Relaxed structures from a DFT study of Ga on Hf's site near the interface of amorphous HfO2 on amorphous InGaZn4O7

They can include metastable forms and reference structures, such as a clean host or a free molecule. Learned potentials proposed many of the starting structures, and made any amorphous part.

A periodic cell (Ga12Hf39In11O157Zn44, charge +1), relaxed in r2SCAN:
263
Lattice="11 0 0 0 11 0 0 0 26.5684" pbc="T T T"
O 3.026 6.427 0.52
O 10.929 7.084 0.596
In 1.421 2.62 0.829
O 6.662 8.94 0.916
Zn 2.859 8.378 1.015
O 9.698 9.49 0.957
Zn 0.066 10.855 1.034
Zn 7.308 7.116 1.12
O 1.885 10.04 1.108
O 6.174 5.538 1.318
Zn 5.896 1.787 1.418
O 5.15 10.973 1.444
O 1.312 4.569 1.458
In 7.937 10.476 1.586
Zn 4.38 6.02 1.863
Zn 3.279 0.086 2.035
O 10.816 1.615 2.016
Zn 10.143 7.908 2.212
O 7.75 1.435 2.282
O 2.583 1.875 2.435
Zn 5.462 9.229 2.524
O 5.352 3.23 2.566
O 8.842 4.125 2.694
Zn 6.874 4.361 2.715
O 4.165 7.868 2.664
Ga 9.242 2.36 2.776
O 8.374 7.273 2.796
Zn 1.445 5.232 3.221
O 3.44 5.487 3.588
O 7.006 9.974 3.575
Zn 0.946 1.867 3.7
In 3.679 3.246 3.721
O 0.065 6.521 3.678
O 10.251 9.174 3.939
O 3.962 10.559 3.901
In 8.985 5.719 4.133
Zn 5.739 0.273 4.375
O 1.674 3.561 4.413
Ga 3.69 7.195 4.383
O 9.912 1.87 4.507
Zn 8.173 8.712 4.478
O 7.016 4.88 4.622
O 2.187 8.361 4.596
Zn 10.118 10.942 4.72
Ga 0.396 7.952 4.8
O 4.951 2.08 5.03
O 1.269 0.329 5.07
Ga 2.738 10.066 5.138
Zn 6.299 3.37 5.507
O 5.041 7.461 5.586
O 8.201 7.199 5.679
Zn 0.951 4.66 5.928
O 9.96 4.947 5.865
Zn 9.499 3.053 6.103
Zn 6.452 6.164 6.077
O 8.857 10.398 6.097
O 5.986 10.874 6.352
O 2.193 6.011 6.456
Ga 1.151 1.351 6.642
O 0.012 7.934 6.586
O 7.713 2.427 6.731
Zn 5.333 9.004 6.739
Zn 4.624 1.288 6.774
O 3.361 9.64 6.843
Ga 7.654 0.512 6.933
O 0.384 2.974 6.928
O 5.319 4.553 6.893
In 9.412 6.563 7.331
O 2.808 1.196 7.431
Zn 10.14 9.566 7.37
Zn 3.637 5.258 7.488
O 0.1 0.268 7.709
Zn 1.818 7.5 7.685
O 7.608 5.516 7.996
O 6.315 8.338 8.331
In 6.554 3.66 8.433
Ga 2.654 10.451 8.447
O 5.214 2.02 8.5
O 7.683 0.265 8.745
Zn 0.629 3.893 8.714
O 10.693 5.599 8.729
O 9.374 8.39 8.767
O 1.469 9.054 8.828
O 2.584 4.126 8.936
O 3.481 6.879 8.886
Zn 3.292 2.339 9.22
Ga 0.23 0.924 9.439
Zn 4.609 8.353 9.439
Zn 5.739 0.545 9.617
In 6.719 6.461 9.619
O 4.189 10.25 9.59
O 2.028 0.74 9.84
O 10.676 2.596 9.818
In 7.689 9.344 9.809
O 5.351 4.879 10.053
In 10.942 8.946 10.312
Zn 8.273 1.344 10.434
O 7.368 3.106 10.413
O 10.095 10.88 10.389
In 3.299 5.491 10.473
Ga 10.277 5.918 10.469
O 8.425 6.12 10.886
O 6.043 8.01 10.855
O 4.068 2.084 11.052
O 0.536 7.114 11.078
O 6.894 10.989 11.097
Zn 5.582 3.335 11.379
O 8.935 8.875 11.515
In 3.324 10.972 11.522
Zn 8.418 4.259 11.633
O 10.42 4.548 11.721
Zn 10.777 2.623 11.778
O 1.586 9.783 11.934
O 2.291 4.584 12.103
O 3.72 6.88 12.126
Zn 2.065 7.941 12.178
O 9.09 1.591 12.305
Zn 9.429 10.623 12.265
Zn 2.753 2.659 12.416
Zn 8.31 7.382 12.548
Ga 5.174 7.949 12.579
O 4.721 9.745 12.601
O 1.023 1.816 12.988
Zn 6.401 10.782 12.952
Zn 0.571 5.441 13.069
O 5.149 4.007 13.178
O 6.555 7.032 13.425
O 3.709 0.933 13.471
O 8.188 4.1 13.563
Zn 3.493 5.127 13.627
Zn 1.06 10.863 13.701
O 6.548 1.617 13.791
O 1.398 7.11 13.791
Ga 8.284 2.268 13.877
O 9.564 6.656 13.87
O 10.225 9.972 13.904
Zn 6.491 5.089 13.972
Zn 10.751 8.114 14.333
O 7.178 9.594 14.302
O 2.966 3.198 14.401
O 10.948 4.261 14.636
Zn 4.095 10.263 14.598
Hf 4.822 2.246 14.697
O 4.534 8.224 14.74
O 2.2 9.732 14.89
Hf 1.146 2.685 15.001
O 9.341 1.528 15.193
Hf 9.29 5.246 15.324
Hf 2.596 7.718 15.422
Hf 8.762 10.315 15.396
O 3.127 5.76 15.455
Hf 6.534 7.847 15.538
O 0.992 0.855 15.639
O 7.275 5.889 15.61
O 4.776 0.68 16.019
O 5.125 3.767 16.056
O 8.5 8.332 16.115
O 8.213 3.75 16.231
O 0.656 7.97 16.16
O 7.543 0.473 16.537
O 10.251 10.002 16.69
O 1.865 3.307 16.819
Hf 1.327 10.261 16.885
O 5.404 6.57 17.027
O 5.905 9.101 17.032
Hf 3.406 4.646 17.146
O 9.827 5.998 17.107
Hf 8.752 2.06 17.226
O 2.918 8.765 17.194
Hf 6.626 4.725 17.377
Hf 10.134 7.992 17.498
Hf 5.858 0.068 17.669
O 1.978 0.662 18.123
O 10.272 3.487 18.082
Hf 4.492 7.927 18.202
O 10.191 1.014 18.306
O 7.272 2.878 18.333
O 2.993 6.236 18.348
Hf 0.948 2.284 18.523
O 4.919 4.284 18.512
O 0.38 9.341 18.684
O 7.719 5.844 18.767
O 8.772 8.644 18.921
O 7.53 0.291 18.996
O 4.722 9.893 18.978
O 5.115 1.498 19.208
O 2.345 3.796 19.22
Hf 9.62 5.108 19.195
O 0.252 6.753 19.264
Hf 9.382 10.578 19.59
O 5.626 7.406 19.847
Hf 4.213 3.23 20.088
Hf 1.844 5.659 20.105
Hf 7.239 2.003 20.293
Hf 7.672 7.609 20.254
O 8.674 3.647 20.392
Hf 1.124 8.805 20.433
O 0.66 1.981 20.522
Hf 4.397 10.987 20.583
O 10.984 4.648 20.748
O 2.761 7.549 20.684
O 2.442 10.308 20.711
O 9.015 1.147 20.826
O 9.005 6.375 20.98
O 5.931 3.421 21.106
O 10.906 10.351 21.086
O 3.374 1.682 21.217
O 3.578 4.958 21.22
O 8.381 9.505 21.271
O 6.213 0.547 21.426
Hf 10.055 2.761 21.572
Hf 4.704 7.382 21.711
Hf 1.606 0.765 21.914
O 4.817 9.442 21.862
O 0.06 7.949 22.065
O 6.774 7.914 22.139
O 1.437 5.891 22.334
Hf 10.244 5.947 22.527
Hf 6.741 9.982 22.598
O 7.898 2.547 22.701
O 5.75 5.868 22.656
O 1.695 3.133 22.882
Hf 10.004 9.835 22.919
O 10.829 1.173 22.97
Hf 6.526 4.054 22.968
Hf 2.916 4.572 23.126
O 10.329 3.962 23.221
O 1.502 9.719 23.165
O 8.285 5.45 23.529
O 3.689 7.494 23.473
Hf 1.656 7.667 23.532
O 8.356 10.884 23.524
O 4.627 3.45 23.609
O 8.982 8.165 23.728
O 2.357 0.958 23.865
Hf 7.121 7.1 24.132
O 5.743 0.668 24.258
O 6.336 9 24.43
Hf 0.543 2.463 24.508
O 10.99 6.669 24.501
Hf 7.752 1.436 24.64
O 2.516 5.738 24.738
Hf 4.061 1.863 24.849
Zn 9.13 4.112 24.868
O 10.646 9.823 24.894
O 7.162 3.534 24.993
O 9.52 2.173 25.15
Hf 1.806 10.396 25.186
O 5.627 6.111 25.254
Ga 3.974 6.954 25.388
O 1.854 8.345 25.427
O 2.429 2.978 25.546
O 0.041 4.114 25.744
Hf 9.916 8.098 25.661
O 3.688 0.054 25.781
O 8.192 7.098 25.942
Hf 5.56 10.136 25.964
O 0.788 0.979 26.073
Zn 5.903 4.437 26.25
O 7.331 0.321 26.289
Hf 1.142 5.721 26.347
O 4.362 8.534 26.276
O 5.14 2.647 26.392

A periodic cell (Ga12Hf39In11O157Zn44, net moment 1 μB), relaxed in r2SCAN:
263
Lattice="11 0 0 0 11 0 0 0 26.5684" pbc="T T T"
O 3.067 6.567 0.472
O 10.839 6.983 0.66
In 1.547 2.646 0.768
O 6.553 8.93 0.827
O 9.698 9.537 0.872
Zn 0.043 10.936 0.974
Zn 7.338 7.14 1.078
Zn 2.839 8.396 1.148
O 1.877 10.053 1.099
O 6.193 5.575 1.34
Zn 5.931 1.866 1.365
O 1.497 4.599 1.397
O 5.263 0.013 1.526
In 7.88 10.481 1.528
Zn 4.393 6.026 1.827
Zn 3.357 0.15 1.962
O 10.875 1.677 1.963
Zn 10.121 7.948 2.196
O 7.807 1.442 2.258
O 2.627 1.902 2.415
O 5.413 3.227 2.623
O 4.162 7.894 2.637
Zn 5.489 9.232 2.55
Ga 9.286 2.379 2.733
O 8.887 4.147 2.682
Zn 6.911 4.385 2.699
O 8.37 7.312 2.796
Zn 1.455 5.233 3.185
O 3.456 5.512 3.555
O 7.04 9.977 3.551
Zn 0.981 1.879 3.665
In 3.714 3.269 3.71
O 0.09 6.513 3.676
O 10.287 9.184 3.903
O 3.974 10.569 3.874
In 9.004 5.739 4.118
Zn 5.751 0.306 4.326
O 1.697 3.581 4.38
Ga 3.699 7.199 4.372
O 9.955 1.88 4.471
Zn 8.187 8.717 4.466
O 7.057 4.891 4.626
O 2.205 8.372 4.57
Zn 10.135 10.952 4.688
Ga 0.416 7.956 4.781
O 4.952 2.083 5.042
O 1.292 0.342 5.053
Ga 2.76 10.079 5.117
Zn 6.311 3.376 5.471
O 5.069 7.477 5.546
O 8.229 7.216 5.678
Zn 0.971 4.671 5.903
O 9.981 4.955 5.853
Zn 9.519 3.058 6.067
Zn 6.473 6.171 6.06
O 8.886 10.408 6.076
O 6.011 10.872 6.314
O 2.223 6.016 6.435
Ga 1.168 1.352 6.63
O 0.036 7.941 6.568
O 7.736 2.425 6.708
Zn 5.355 9.011 6.717
Zn 4.643 1.272 6.769
O 3.376 9.642 6.825
Ga 7.671 0.511 6.915
O 0.409 2.98 6.905
O 5.336 4.559 6.88
In 9.432 6.566 7.321
O 2.822 1.192 7.429
Zn 10.161 9.57 7.356
Zn 3.655 5.255 7.485
O 0.114 0.275 7.699
Zn 1.839 7.503 7.67
O 7.633 5.51 7.991
O 6.325 8.335 8.312
In 6.573 3.653 8.411
Ga 2.669 10.449 8.44
O 5.234 2.014 8.489
O 7.691 0.259 8.729
Zn 0.644 3.892 8.696
O 10.708 5.598 8.722
O 9.392 8.394 8.752
O 1.479 9.055 8.813
O 2.6 4.123 8.925
O 3.492 6.875 8.878
Zn 3.308 2.335 9.215
Ga 0.246 0.922 9.434
Zn 4.626 8.348 9.427
Zn 5.746 0.546 9.622
In 6.736 6.449 9.61
O 4.202 10.244 9.58
O 2.041 0.732 9.838
O 10.699 2.598 9.809
In 7.7 9.338 9.796
O 5.362 4.872 10.042
In 10.957 8.947 10.309
Zn 8.279 1.337 10.431
O 7.381 3.102 10.402
O 10.105 10.882 10.383
In 3.31 5.486 10.471
Ga 10.292 5.911 10.465
O 6.063 7.998 10.838
O 8.44 6.114 10.882
O 4.086 2.073 11.04
O 0.548 7.111 11.066
O 6.906 10.982 11.094
Zn 5.59 3.33 11.373
O 8.945 8.869 11.501
In 3.337 10.961 11.529
Zn 8.426 4.253 11.632
O 10.43 4.543 11.719
Zn 10.785 2.616 11.773
O 1.59 9.773 11.925
O 2.299 4.577 12.097
O 3.731 6.877 12.112
Zn 2.076 7.933 12.179
O 9.095 1.589 12.303
Zn 9.432 10.617 12.263
Zn 2.761 2.645 12.407
Zn 8.322 7.382 12.549
Ga 5.189 7.938 12.564
O 4.729 9.723 12.585
O 1.028 1.798 12.977
Zn 6.393 10.773 12.954
Zn 0.577 5.431 13.076
O 5.154 3.999 13.172
O 6.566 7.03 13.419
O 3.734 0.92 13.468
O 8.188 4.093 13.559
Zn 3.491 5.099 13.636
Zn 1.06 10.846 13.704
O 6.554 1.606 13.798
O 1.407 7.1 13.787
Ga 8.287 2.261 13.881
O 9.567 6.654 13.876
O 10.222 9.96 13.899
Zn 6.488 5.087 13.971
Zn 10.764 8.107 14.35
O 7.178 9.594 14.312
O 2.961 3.185 14.397
O 10.942 4.249 14.634
Zn 4.096 10.253 14.614
Hf 4.818 2.224 14.699
O 4.541 8.211 14.75
O 2.199 9.711 14.89
Hf 1.143 2.67 14.994
O 9.335 1.517 15.2
Hf 9.282 5.239 15.326
Hf 2.605 7.7 15.43
Hf 8.765 10.313 15.408
O 3.122 5.742 15.459
O 1.002 0.841 15.639
O 7.265 5.886 15.607
Hf 6.523 7.846 15.555
O 4.785 0.676 16.043
O 5.109 3.755 16.056
O 8.485 8.332 16.136
O 8.202 3.743 16.231
O 0.668 7.928 16.17
O 7.553 0.455 16.577
O 10.272 9.973 16.664
O 1.857 3.279 16.809
Hf 1.335 10.241 16.884
O 5.404 6.571 17.043
O 9.815 6 17.101
O 5.904 9.092 17.07
Hf 8.748 2.066 17.249
Hf 3.393 4.62 17.15
O 2.929 8.748 17.198
Hf 6.618 4.718 17.385
Hf 10.129 7.996 17.495
Hf 5.856 0.064 17.703
O 1.979 0.632 18.141
O 10.273 3.488 18.078
Hf 4.487 7.909 18.232
O 10.18 1.006 18.306
O 7.28 2.883 18.365
O 2.996 6.22 18.358
Hf 0.939 2.259 18.518
O 4.91 4.278 18.509
O 7.703 5.831 18.749
O 0.404 9.322 18.671
O 8.783 8.662 18.947
O 7.516 0.298 19.045
O 4.689 9.888 19.007
O 5.111 1.488 19.227
O 2.345 3.785 19.187
Hf 9.604 5.109 19.173
O 0.253 6.733 19.263
Hf 9.378 10.604 19.595
O 5.609 7.412 19.904
Hf 4.213 3.227 20.091
Hf 1.845 5.626 20.11
Hf 7.661 7.654 20.291
Hf 7.239 2.016 20.36
O 8.687 3.646 20.423
Hf 1.105 8.766 20.427
O 0.674 1.952 20.513
Hf 4.384 10.989 20.614
O 10.975 4.625 20.737
O 2.752 7.507 20.693
O 9.02 1.136 20.876
O 8.999 6.393 20.92
O 2.439 10.242 20.901
O 5.931 3.495 21.081
O 10.906 10.326 21.073
O 3.36 1.684 21.201
O 3.492 4.841 21.276
O 8.373 9.534 21.311
O 6.178 0.564 21.46
Hf 10.091 2.744 21.551
Hf 4.679 7.434 21.778
O 4.83 9.466 21.901
Hf 1.635 0.797 21.995
O 0.062 7.889 22.03
O 6.786 7.936 22.187
O 1.406 5.804 22.356
Hf 10.19 5.867 22.476
O 7.778 2.546 22.688
Hf 6.717 10.015 22.656
O 5.606 5.944 22.782
O 1.629 2.946 22.866
Hf 9.941 9.962 22.888
O 10.817 1.129 22.992
Hf 6.532 4.147 22.956
O 10.262 3.92 23.232
Hf 2.82 4.447 23.178
O 8.237 5.557 23.409
O 1.253 9.685 23.377
Hf 1.531 7.561 23.542
O 3.543 7.683 23.482
O 8.315 10.973 23.55
O 4.63 3.495 23.592
O 9.002 8.33 23.819
O 2.611 0.696 23.858
Hf 7.155 7.169 24.201
O 5.684 0.653 24.295
O 10.86 6.537 24.443
O 6.3 9.042 24.482
Hf 7.714 1.57 24.63
Hf 0.422 2.448 24.555
O 2.498 5.796 24.705
Hf 4.091 1.933 24.87
O 10.699 9.998 24.885
O 7.188 3.685 24.964
Zn 9.139 4.234 24.952
O 9.491 2.133 25.202
Ga 3.933 7.105 25.333
O 2.383 3.063 25.353
O 5.606 6.349 25.373
Hf 2.062 10.308 25.374
O 1.374 8.212 25.495
Hf 10.04 8.127 25.644
O 0.017 4.133 25.783
O 8.3 7.081 25.941
O 3.864 8.917 25.926
Hf 5.526 10.247 25.989
O 3.707 0.372 26.122
O 0.928 0.987 26.063
Zn 5.894 4.542 26.229
O 7.278 0.412 26.285
Hf 1.136 5.772 26.336
O 5.109 2.767 26.391

A periodic cell (Ga12Hf39In11O157Zn44, charge -1), relaxed in r2SCAN:
263
Lattice="11 0 0 0 11 0 0 0 26.5684" pbc="T T T"
O 3.027 6.428 0.505
O 10.932 7.068 0.604
In 1.474 2.622 0.801
O 6.687 8.956 0.886
Zn 2.839 8.38 0.976
O 9.716 9.499 0.955
Zn 0.077 10.87 1.033
Zn 7.317 7.119 1.091
O 1.873 10.031 1.152
O 6.178 5.545 1.326
Zn 5.887 1.785 1.387
O 1.34 4.563 1.447
In 7.943 10.495 1.545
O 5.141 10.969 1.463
Zn 4.388 6.035 1.84
Zn 3.282 0.073 2.043
O 10.843 1.63 2.014
Zn 10.148 7.915 2.199
O 7.775 1.431 2.29
O 2.599 1.88 2.432
Zn 5.495 9.217 2.48
O 5.401 3.193 2.614
O 8.866 4.126 2.693
Zn 6.891 4.362 2.698
O 4.176 7.881 2.652
Ga 9.264 2.36 2.764
O 8.388 7.269 2.796
Zn 1.464 5.23 3.206
O 3.45 5.497 3.582
O 7.013 9.971 3.568
Zn 0.966 1.868 3.69
In 3.702 3.245 3.706
O 0.082 6.509 3.69
O 10.259 9.171 3.942
O 3.949 10.577 3.926
In 8.996 5.714 4.126
Zn 5.739 0.266 4.357
O 1.693 3.56 4.414
Ga 3.711 7.212 4.356
Zn 8.166 8.678 4.423
O 9.926 1.873 4.506
O 7.036 4.881 4.627
O 2.196 8.355 4.612
Zn 10.11 10.942 4.708
Ga 0.403 7.949 4.801
O 1.266 0.326 5.078
O 4.946 2.073 5.051
Ga 2.735 10.065 5.152
Zn 6.292 3.372 5.478
O 5.043 7.462 5.586
O 8.212 7.206 5.679
Zn 0.953 4.65 5.918
O 9.963 4.943 5.868
Zn 9.498 3.049 6.092
Zn 6.459 6.166 6.061
O 8.876 10.427 6.115
O 5.992 10.865 6.35
O 2.178 5.993 6.49
Ga 1.152 1.344 6.647
O 0.018 7.937 6.59
O 7.713 2.43 6.735
Zn 5.339 9.003 6.738
Zn 4.625 1.273 6.778
Ga 7.651 0.515 6.94
O 0.383 2.966 6.931
O 5.325 4.556 6.893
O 3.359 9.635 6.858
In 9.416 6.564 7.327
O 2.809 1.192 7.444
Zn 10.137 9.567 7.371
Zn 3.645 5.256 7.489
O 0.124 0.254 7.729
Zn 1.817 7.494 7.697
O 7.621 5.511 8.005
O 6.315 8.335 8.333
In 6.563 3.653 8.42
O 5.222 2.014 8.498
Ga 2.652 10.446 8.461
Zn 0.635 3.893 8.71
O 10.692 5.595 8.73
O 7.679 0.262 8.753
O 9.375 8.392 8.771
O 1.476 9.042 8.847
O 2.589 4.119 8.942
O 3.491 6.875 8.892
Zn 3.3 2.334 9.223
Ga 0.238 0.922 9.454
Zn 4.614 8.351 9.453
Zn 5.734 0.551 9.638
In 6.723 6.454 9.621
O 4.191 10.247 9.597
O 10.684 2.596 9.819
In 7.683 9.339 9.815
O 2.033 0.735 9.856
O 5.357 4.871 10.052
In 10.942 8.947 10.324
Zn 8.271 1.337 10.446
O 7.373 3.101 10.409
O 10.094 10.884 10.4
In 3.307 5.485 10.479
Ga 10.276 5.913 10.471
O 8.428 6.114 10.89
O 6.053 8 10.859
O 4.083 2.076 11.045
O 0.532 7.109 11.08
O 6.896 10.986 11.11
Zn 5.586 3.33 11.381
O 8.936 8.869 11.513
In 3.329 10.965 11.542
Zn 8.416 4.253 11.638
O 10.419 4.542 11.72
Zn 10.771 2.617 11.784
O 1.583 9.772 11.929
O 2.29 4.581 12.099
O 3.725 6.881 12.114
Zn 2.07 7.935 12.181
O 9.085 1.589 12.319
Zn 9.416 10.618 12.277
Zn 2.752 2.65 12.407
Zn 8.319 7.38 12.56
Ga 5.177 7.942 12.596
O 4.726 9.732 12.592
O 1.025 1.799 12.971
Zn 6.388 10.781 12.97
Zn 0.562 5.439 13.076
O 5.145 4.005 13.175
O 6.567 7.021 13.423
O 3.728 0.928 13.469
O 8.18 4.09 13.56
Zn 3.478 5.104 13.64
Zn 1.056 10.846 13.707
O 6.549 1.617 13.804
O 1.409 7.098 13.788
Ga 8.286 2.262 13.906
O 9.575 6.643 13.873
O 10.225 9.951 13.899
Zn 6.484 5.081 13.981
O 7.196 9.588 14.295
O 2.953 3.19 14.393
Zn 10.763 8.098 14.364
O 10.937 4.244 14.623
Zn 4.091 10.258 14.616
Hf 4.811 2.237 14.7
O 4.547 8.204 14.726
O 2.2 9.704 14.881
Hf 1.138 2.67 14.995
O 9.358 1.519 15.207
Hf 9.282 5.229 15.331
Hf 2.608 7.702 15.432
Hf 8.778 10.3 15.411
O 3.124 5.743 15.462
Hf 6.539 7.843 15.548
O 1.013 0.833 15.616
O 7.273 5.88 15.609
O 4.774 0.682 16.033
O 5.106 3.761 16.059
O 8.498 8.323 16.123
O 8.198 3.726 16.221
O 0.679 7.909 16.172
O 7.547 0.462 16.535
O 10.288 9.957 16.661
O 1.849 3.297 16.802
Hf 1.345 10.253 16.891
O 5.412 6.583 17.027
O 5.91 9.108 17.032
O 9.815 5.994 17.093
Hf 3.39 4.637 17.166
O 2.942 8.775 17.184
Hf 8.743 2.052 17.264
Hf 6.626 4.722 17.389
Hf 10.156 7.981 17.514
Hf 5.863 0.08 17.682
O 1.983 0.669 18.109
O 10.263 3.491 18.072
Hf 4.503 7.928 18.212
O 10.199 1.001 18.286
O 2.998 6.251 18.347
O 7.278 2.908 18.362
Hf 0.931 2.281 18.513
O 4.916 4.296 18.512
O 0.424 9.322 18.677
O 7.714 5.846 18.75
O 8.786 8.668 18.919
O 7.543 0.345 18.992
O 4.734 9.897 18.982
O 5.104 1.503 19.198
O 2.346 3.811 19.182
Hf 9.613 5.113 19.188
O 0.235 6.733 19.227
Hf 9.381 10.609 19.602
O 5.629 7.423 19.861
Hf 4.215 3.236 20.095
Hf 1.828 5.653 20.116
Hf 7.678 7.651 20.274
Hf 7.252 2.033 20.355
O 8.688 3.668 20.411
O 0.668 1.984 20.502
Hf 1.134 8.824 20.452
Hf 4.401 0.002 20.584
O 10.992 4.65 20.732
O 2.753 7.543 20.699
O 2.446 10.326 20.715
O 9.032 1.162 20.838
O 9.013 6.404 20.951
O 5.921 3.461 21.102
O 10.904 10.358 21.08
O 3.38 1.695 21.219
O 3.526 4.912 21.231
O 8.366 9.523 21.265
O 6.207 0.556 21.421
Hf 10.08 2.779 21.571
Hf 4.702 7.402 21.736
Hf 1.61 0.788 21.926
O 4.811 9.464 21.868
O 0.062 7.943 22.053
O 6.772 7.935 22.155
O 1.425 5.877 22.34
Hf 10.207 5.95 22.537
Hf 6.723 10.006 22.626
O 7.83 2.549 22.662
O 5.687 5.886 22.659
O 1.633 3.088 22.83
Hf 9.995 9.872 22.925
O 10.818 1.161 22.957
Hf 6.525 4.088 22.999
Hf 2.867 4.513 23.136
O 10.291 3.976 23.222
O 1.488 9.712 23.158
O 8.255 5.496 23.472
O 3.676 7.568 23.491
Hf 1.646 7.655 23.526
O 8.342 10.908 23.518
O 4.607 3.448 23.601
O 9.001 8.194 23.73
O 2.355 0.946 23.864
Hf 7.135 7.113 24.144
O 5.715 0.648 24.247
O 6.343 9.011 24.445
Hf 0.494 2.458 24.508
O 10.972 6.65 24.492
Hf 7.749 1.492 24.627
O 2.514 5.762 24.714
Hf 4.068 1.865 24.864
Zn 9.13 4.148 24.919
O 10.627 9.877 24.894
O 7.162 3.562 24.983
O 9.523 2.126 25.134
Hf 1.802 10.399 25.174
O 5.643 6.123 25.256
Ga 3.994 6.958 25.369
O 1.75 8.343 25.435
O 2.39 3.028 25.468
Hf 9.956 8.116 25.649
O 3.663 0.065 25.81
O 0.012 4.125 25.755
O 8.239 7.102 25.932
Hf 5.541 10.14 25.972
O 0.817 0.988 26.084
O 4.331 8.545 26.248
O 7.287 0.385 26.293
Zn 5.879 4.418 26.255
Hf 1.141 5.718 26.331
O 5.039 2.654 26.413
